Computed values

HSE06 on r2SCAN geometries run on amorphous InGaZnO4, O atom (bonded to 2 Ga and 2 Zn; 2.97 Å from the defect) at an O vacancy (charge +2; the missing O was bonded to 2 In and 2 Zn; nearest metals Zn at 2.1 Å, In at 2.3 Å, In at 2.4 Å, Zn at 2.6 Å and Ga at 3.2 Å) (remark: such values missed their lab check; a learned potential made the glass) finished: ¹⁷O QCC (C_Q) = 2.74 MHz